Computed values

At the HSE06 hybrid DFT level, a neutral N vacancy (next to 6 Cr) in Mo3Cr2N5 (P-6m2) (40-atom cell) shows an average DOS within approximately ±0.4 eV of the Fermi level of 0.449 states/eV per atom.

According to DFT (PBEsol), a Zn atom occupying an Ag lattice site in SrAg₂GaGe (I4mm) (1 out of 10) has an average DOS within approximately ±0.4 eV of the Fermi level of 0.381 states/eV per atom.

According to DFT (PBEsol), a neutral vacant Ni site (13-fold site) in Ni₅As₂ (C2/c) (supercell of 28 atoms) has an average DOS within approximately ±0.4 eV of the Fermi level of 0.679 states/eV per atom.

At the HSEsol level, a Sn atom occupying a Bi lattice site in InBi (P4/nmm) (1 out of 16) shows an average DOS within approximately ±0.4 eV of the Fermi level of 0.275 states/eV per atom.

According to DFT (PBEsol), SrPdZnGa (R3m) has an average DOS within approximately ±0.4 eV of the Fermi level of 0.475 states/eV per atom.

At the TM level, AgCu₂Al₄ (Fmm2) shows an average DOS within approximately ±0.4 eV of the Fermi level of 0.361 states/eV per atom.

At the r2SCAN meta-GGA level, neutral Pt on the Y site in Y₂Pt₉Ag (P4/mmm) (supercell of 24 atoms) shows an average DOS within approximately ±0.4 eV of the Fermi level of 0.879 states/eV per atom.

According to r2SCAN meta-GGA, Cr substituting for Rh in L12 TaRh3 (Pm-3m) (1 in 24) has an average DOS within approximately ±0.4 eV of the Fermi level of 0.542 states/eV per atom, a spin polarization near E_F of 4.30 % and a largest atomic spin magnetic moment of 2.948 μ_B.

At the r2SCAN meta-GGA level, Ba₄CaAl₅Sn (P-6m2) shows an average DOS within approximately ±0.4 eV of the Fermi level of 0.339 states/eV per atom.

At the r2SCAN+SOC level, a neutral vacant Ta site (site 1 of 3) in HfTa₅C₅ (C2/m) (supercell of 33 atoms) shows an average DOS within approximately ±0.4 eV of the Fermi level of 0.274 states/eV per atom.

According to HSE06 hybrid DFT, Ni2Rh2Pd (Immm) (remark: doubtful: the cell isn't fully relaxed) has an average DOS within approximately ±0.4 eV of the Fermi level of 0.463 states/eV per atom, a spin polarization near E_F of -53.42 %, a largest atomic spin magnetic moment of 1.241 μ_B and a mixing energy relative to Rh₄Pd and Ni₄Pd in the Immm structure of -64.42 meV/atom.

According to BEEF-vdW, ZrFe (Pm-3m) has an average DOS within approximately ±0.4 eV of the Fermi level of 0.692 states/eV per atom.